Q: What does PET-MAD-S 1.6 (machine-learned potential) give for PtAu$_{5}$ [P-62m] (-2% strain applied along the [1-100] axis)?
A: The strain-induced change in total energy is 2.274 meV/atom and the uniaxial stress σ (positive in tension) is -2.098 GPa.

Task: estimate the SG4 result for scandium(III) selenide [Fddd] ((001)-plane biaxial strain: +1%).
Answer: strain-induced change in total energy 1.434 meV/atom and direction-averaged in-plane stress σ$_{ip}$ (positive for tension) 1.056 GPa

Task: estimate the rigid-ion Morse (force field) result for X2-Sc2SiO5 [C2/c] (+1.5% biaxial strain in the (001) plane).
Answer: strain-induced change in total energy 4.539 meV/atom and direction-averaged in-plane stress σ$_{ip}$ (positive for tension) 3.913 GPa

Q: What does EAM (force field) give for Fe$_{5}$Co$_{2}$Pd [I-4m2] ((001)-plane biaxial strain: +1%)?
A: The strain-induced change in total energy is 1.258 meV/atom and the direction-averaged in-plane stress σ$_{ip}$ (positive for tension) is 1.696 GPa.

Task: estimate the MACE-MPA-0 (machine-learned potential) result for SrYMg$_{4}$Pt$_{2}$ [Amm2] (+1% strain applied along the [100] axis).
Answer: strain-induced change in total energy 0.345 meV/atom and uniaxial stress σ (positive in tension) 0.473 GPa

Q: What does PET-MAD-S 1.6 (machine-learned potential) give for Ag3Al5 [Cm] (+2% biaxial strain in the (001) plane, other dimensions held)?
A: The strain-induced change in total energy is 7.887 meV/atom and the direction-averaged in-plane stress σ$_{ip}$ (positive for tension) is 3.687 GPa.

Q: What does AM05 give for CsRbH2 [P4/mmm] (+2.4% biaxial strain in the (110) plane, other dimensions held)?
A: The strain-induced change in total energy is 2.560 meV/atom and the direction-averaged in-plane stress σ$_{ip}$ (positive for tension) is 0.633 GPa.

Q: What does SevenNet-l3i5 (machine-learned potential) give for Nb2V2PdIn [Cmm2] (-1.6% uniaxial strain along [010]) (remark: doubtful: it relaxed to a cell whose proportions differ from the given one's by over 8%)?
A: The strain-induced change in total energy is 1.266 meV/atom and the uniaxial stress σ (positive in tension) is -1.518 GPa.